{"compound": "the aqueous cleavage of the Si-O bond of Si(CH3)3-OSi(OH)3 (a cluster model of a silylated oxide or low-k film) by H3PO4 with H3O⁺", "system": "3 further explicit waters, etchant at 1 mol/L, its parts already together, direct path with no adduct", "method": "LC-ωPBE-D3(BJ)/SMD//B3LYP-D4", "remark": "this method missed its lab check", "Gibbs energy of the reactant complex relative to the separated reactants (25 °C) [kJ/mol]": 18.4, "Gibbs energy of the transition state relative to the separated reactants (Si-O forms, Si-O breaks and 2 H transfers, 25 °C) [kJ/mol]": 96.3, "Gibbs energy of the product complex relative to the separated reactants (25 °C) [kJ/mol]": 2.8}
{"compound": "H3PO4-aided aqueous reaction of water with the SiO2 model cluster Si(OH)2F-OSiH3 that breaks the Si–O bond", "system": "3 additional explicit H₂O, etchant at 1 mol L⁻¹, associative reaction path", "method": "DLPNO-CCSD(T)/CBS//B3LYP-D4 plus ωB97M-V/SMD solvation", "remark": "this method missed its lab check", "Gibbs energy of the reactant complex relative to the separated reactants (25 °C) [kJ/mol]": 38.4, "Gibbs energy of the first transition state relative to the separated reactants (Si-O forms, 25 °C) [kJ/mol]": 60.5, "Gibbs energy of the first intermediate relative to the separated reactants (adduct, 25 °C) [kJ/mol]": 55.8, "Gibbs energy of the second transition state relative to the separated reactants (H transfer, 25 °C) [kJ/mol]": 64.9, "Gibbs energy of the second intermediate relative to the separated reactants (adduct, 25 °C) [kJ/mol]": 61.3, "Gibbs energy of the third transition state relative to the separated reactants (H transfer, 25 °C) [kJ/mol]": 69.6}
{"compound": "F⁻-induced Ga–O bond scission in the Ga2O3 model cluster Ga(OH)F(H2O)-OGa(OH)2(H2O) in water", "system": "3 added explicit waters, c(etchant) = 1 mol/L, via initial addition of the new group to the metal", "method": "r2SCAN-D4/SMD//B3LYP-D4", "remark": "this method missed its lab check; includes the metal's uptake of water; the metal may hold too few waters; forms with a further bridge, which can be much lower, were left out", "Gibbs energy of the reactant complex relative to the separated reactants (25 °C) [kJ/mol]": -17.0, "Gibbs energy of the first transition state relative to the separated reactants (Ga-F forms and H transfer, 25 °C) [kJ/mol]": -10.2, "Gibbs energy of the intermediate relative to the separated reactants (with the bond whole and a new group other than water on the metal, 25 °C) [kJ/mol]": -31.3, "Gibbs energy of the second transition state relative to the separated reactants (Ga-O breaks, 25 °C) [kJ/mol]": -7.5, "Gibbs energy of the product complex relative to the separated reactants (25 °C) [kJ/mol]": -22.4}
{"compound": "the aqueous cleavage of the Si-Si bond of SiH2(SiH3)-SiH3 (a cluster model of silicon) by NH3", "system": "3 further explicit waters, etchant at 1 mol/L, direct path with no adduct", "method": "ωB97M-V/SMD//B3LYP-D4", "remark": "this method missed its lab check", "Gibbs energy of the reactant complex relative to the separated reactants (25 °C) [kJ/mol]": 32.2, "Gibbs energy of the first transition state relative to the separated reactants (Si-N forms and Si-Si breaks, 25 °C) [kJ/mol]": 142.1, "Gibbs energy of the intermediate relative to the separated reactants (with the bond broken and a new group on the center, 25 °C) [kJ/mol]": 136.8, "Gibbs energy of the second transition state relative to the separated reactants (2 H transfers, 25 °C) [kJ/mol]": 149.9, "Gibbs energy of the product complex relative to the separated reactants (25 °C) [kJ/mol]": -26.3}
{"compound": "hydrolysis of the Ge–Te bond in the GeTe cluster model GeH2(OH)-TeGeH3 by H2O in aqueous solution", "system": "in neat water with 3 additional explicit waters, direct route without adduct formation", "method": "LC-ωPBE-D3(BJ)/SMD//B3LYP-D4", "remark": "this method missed its lab check", "Gibbs energy of the reactant complex relative to the separated reactants (25 °C) [kJ/mol]": 13.2, "Gibbs energy of the transition state relative to the separated reactants (Ge-O forms, Ge-Te breaks and H transfer, 25 °C) [kJ/mol]": 66.4, "Gibbs energy of the product complex relative to the separated reactants (25 °C) [kJ/mol]": 50.9}
{"compound": "aqueous cleavage of the Si-O bond of SiF2-O in the ring SiF2O(SiH2O)4 (a cluster model of SiO2) by water", "system": "associative mechanism, in pure water, 3 extra water molecules treated explicitly", "method": "r2SCAN-D4/SMD//B3LYP-D4", "remark": "this method missed its lab check", "Gibbs energy of the reactant complex relative to the separated reactants (25 °C) [kJ/mol]": 16.6, "Gibbs energy of the first transition state relative to the separated reactants (Si-O forms, 25 °C) [kJ/mol]": 33.9, "Gibbs energy of the first intermediate relative to the separated reactants (adduct, 25 °C) [kJ/mol]": 15.6, "Gibbs energy of the second intermediate relative to the separated reactants (adduct, 25 °C) [kJ/mol]": 24.7, "Gibbs energy of the third intermediate relative to the separated reactants (adduct, 25 °C) [kJ/mol]": 35.3, "Gibbs energy of the product complex relative to the separated reactants (25 °C) [kJ/mol]": 19.1}
{"compound": "aqueous cleavage of the Si-O bond of Si(CH3)(OH)2-OSiH3 (a cluster model of a low-k organosilicate) by water (helped by F⁻)", "system": "3 additional explicit H₂O, etchant at 1 mol L⁻¹, associative reaction path", "method": "PBE0-D3(BJ)/SMD//B3LYP-D4", "remark": "this method missed its lab check", "Gibbs energy of the reactant complex relative to the separated reactants (25 °C) [kJ/mol]": 6.4, "Gibbs energy of the first transition state relative to the separated reactants (Si-O forms, 25 °C) [kJ/mol]": 76.8, "Gibbs energy of the intermediate relative to the separated reactants (adduct, 25 °C) [kJ/mol]": 72.2, "Gibbs energy of the second transition state relative to the separated reactants (Si-O breaks and H transfer, 25 °C) [kJ/mol]": 98.9, "Gibbs energy of the product complex relative to the separated reactants (25 °C) [kJ/mol]": 15.5}
{"compound": "H2O2-induced oxidation in water of the Si–Sn linkage in a SiH3–SnH3 cluster representing SiGeSn", "system": "reactants plus 3 explicit H2O, etchant conc. 1 M, multistep oxidative route", "method": "PBE0-D3(BJ)/SMD//B3LYP-D4", "remark": "this method missed its lab check", "Gibbs energy of the reactant complex relative to the separated reactants (25 °C) [kJ/mol]": 29.2, "Gibbs energy of the first transition state relative to the separated reactants (Si-O forms, Si-Sn breaks and H transfer, 25 °C) [kJ/mol]": 93.4, "Gibbs energy of the intermediate relative to the separated reactants (with the bond broken and a new group on the center, 25 °C) [kJ/mol]": 73.4, "Gibbs energy of the second transition state relative to the separated reactants (Sn-O forms, O-O breaks and 2 H transfers, 25 °C) [kJ/mol]": 109.0, "Gibbs energy of the product complex relative to the separated reactants (25 °C) [kJ/mol]": -387.7}
{"compound": "aqueous cleavage of the Si-N bond of Si(OH)3-NHSiH3 (a cluster model of silicon nitride) by NH2OH (by its O)", "system": "3 additional explicit H₂O, etchant at 1 mol L⁻¹, associative reaction path", "method": "ωB97M-V/SMD//B3LYP-D4", "remark": "this method missed its lab check", "Gibbs energy of the reactant complex relative to the separated reactants (25 °C) [kJ/mol]": 13.1, "Gibbs energy of the first transition state relative to the separated reactants (Si-O forms, 25 °C) [kJ/mol]": 80.9, "Gibbs energy of the first intermediate relative to the separated reactants (adduct, 25 °C) [kJ/mol]": 54.8, "Gibbs energy of the second transition state relative to the separated reactants (H transfer, 25 °C) [kJ/mol]": 55.6, "Gibbs energy of the second intermediate relative to the separated reactants (adduct, 25 °C) [kJ/mol]": 34.2, "Gibbs energy of the third transition state relative to the separated reactants (Si-N breaks, 25 °C) [kJ/mol]": 36.5}
{"compound": "hydrolysis of the Si–O bond of Si(OH)3-OGe(OH)3 (a cluster model of SiGe oxide) in aqueous solution", "system": "associative mechanism, in pure water, 3 extra water molecules treated explicitly", "method": "ωB97M-V/C-PCM//B3LYP-D4", "remark": "this method missed its lab check", "Gibbs energy of the reactant complex relative to the separated reactants (25 °C) [kJ/mol]": 5.9, "Gibbs energy of the first intermediate relative to the separated reactants (adduct, 25 °C) [kJ/mol]": 53.4, "Gibbs energy of the second transition state relative to the separated reactants (2 H transfers, 25 °C) [kJ/mol]": 85.9, "Gibbs energy of the second intermediate relative to the separated reactants (adduct, 25 °C) [kJ/mol]": 76.2, "Gibbs energy of the third intermediate relative to the separated reactants (adduct, 25 °C) [kJ/mol]": 60.6, "Gibbs energy of the product complex relative to the separated reactants (25 °C) [kJ/mol]": 17.8}
{"compound": "Si–Si scission by aqueous HF/CH3COOH in Si(SiH3)(OH)2-SiH3 (Si cluster model)", "system": "associative route in 1 M pre-associated etchant with 3 extra explicit solvent waters", "method": "ωB97M-V/C-PCM//B3LYP-D4", "remark": "this method missed its lab check", "Gibbs energy of the reactant complex relative to the separated reactants (25 °C) [kJ/mol]": 22.6, "Gibbs energy of the first transition state relative to the separated reactants (Si-F forms, 25 °C) [kJ/mol]": 50.6, "Gibbs energy of the intermediate relative to the separated reactants (adduct, 25 °C) [kJ/mol]": 43.3, "Gibbs energy of the second transition state relative to the separated reactants (Si-Si breaks and 2 H transfers, 25 °C) [kJ/mol]": 80.4, "Gibbs energy of the product complex relative to the separated reactants (25 °C) [kJ/mol]": -116.7}
{"compound": "the aqueous cleavage of the Ge-O bond of GeH(GeH3)2-OH (a cluster model of germanium) by HCl", "system": "3 further explicit waters, etchant at 1 mol/L, its parts already together, associative path", "method": "PBE0-D3(BJ)/SMD//B3LYP-D4", "remark": "this method missed its lab check", "Gibbs energy of the reactant complex relative to the separated reactants (25 °C) [kJ/mol]": 4.3, "Gibbs energy of the first transition state relative to the separated reactants (Ge-Cl forms and 2 H transfers, 25 °C) [kJ/mol]": 22.1, "Gibbs energy of the intermediate relative to the separated reactants (adduct, 25 °C) [kJ/mol]": -2.3, "Gibbs energy of the product complex relative to the separated reactants (25 °C) [kJ/mol]": -5.1}
{"compound": "H3PO4-mediated Si–N bond cleavage in the Si(OH)3-NH2 cluster model of SiN_x in water", "system": "1 further explicit water, etchant at 1 mol/L, associative path", "method": "r2SCAN-D4/SMD//B3LYP-D4", "remark": "this method missed its lab check", "Gibbs energy of the reactant complex relative to the separated reactants (25 °C) [kJ/mol]": -25.6, "Gibbs energy of the first transition state relative to the separated reactants (Si-O forms, 25 °C) [kJ/mol]": -14.2, "Gibbs energy of the intermediate relative to the separated reactants (adduct, 25 °C) [kJ/mol]": -45.3, "Gibbs energy of the second transition state relative to the separated reactants (Si-N breaks and H transfer, 25 °C) [kJ/mol]": -20.1, "Gibbs energy of the product complex relative to the separated reactants (25 °C) [kJ/mol]": -88.3}
{"compound": "cleavage of the Ge–H bond in Ge(OH)3-H by aqueous HF", "system": "3 additional explicit H₂O, etchant at 1 mol L⁻¹, associative reaction path", "method": "DLPNO-CCSD(T)/CBS//B3LYP-D4 plus ωB97M-V/SMD solvation", "remark": "this method missed its lab check", "Gibbs energy of the reactant complex relative to the separated reactants (25 °C) [kJ/mol]": 25.5, "Gibbs energy of the first transition state relative to the separated reactants (Ge-F forms and 2 H transfers, 25 °C) [kJ/mol]": 58.9, "Gibbs energy of the intermediate relative to the separated reactants (adduct, 25 °C) [kJ/mol]": 60.3, "Gibbs energy of the second transition state relative to the separated reactants (Ge-H breaks and H transfer, 25 °C) [kJ/mol]": 135.7, "Gibbs energy of the product complex relative to the separated reactants (25 °C) [kJ/mol]": 6.8}
{"compound": "rupture by HF in an aqueous medium of the germanium-germanium bond in the Ge(GeH3)(SiH3)(OH)-GeH3 cluster used to model SiGe", "system": "microsolvated by 3 additional H2O, c(etchant) = 1 mol/L, direct path without an adduct", "method": "LC-ωPBE-D3(BJ)/SMD//B3LYP-D4", "remark": "this method missed its lab check", "Gibbs energy of the reactant complex relative to the separated reactants (25 °C) [kJ/mol]": 16.0, "Gibbs energy of the transition state relative to the separated reactants (Ge-F forms, Ge-Ge breaks and 2 H transfers, 25 °C) [kJ/mol]": 147.4, "Gibbs energy of the product complex relative to the separated reactants (25 °C) [kJ/mol]": 8.7}
{"compound": "the aqueous cleavage of the Si-O bond of Si(OSiH3)2(OH)-OSiH3 (a cluster model of SiO2) by NH2O⁻", "system": "3 further explicit waters, etchant at 1 mol/L, associative path", "method": "LC-ωPBE-D3(BJ)/SMD//B3LYP-D4", "remark": "this method missed its lab check", "Gibbs energy of the reactant complex relative to the separated reactants (25 °C) [kJ/mol]": -25.4, "Gibbs energy of the first transition state relative to the separated reactants (Si-O forms and 2 H transfers, 25 °C) [kJ/mol]": 38.4, "Gibbs energy of the first intermediate relative to the separated reactants (adduct, 25 °C) [kJ/mol]": -5.1, "Gibbs energy of the second transition state relative to the separated reactants (Si-O forms, 25 °C) [kJ/mol]": 42.2, "Gibbs energy of the second intermediate relative to the separated reactants (adduct, 25 °C) [kJ/mol]": 27.5, "Gibbs energy of the third transition state relative to the separated reactants (Si-O breaks and H transfer, 25 °C) [kJ/mol]": 30.4}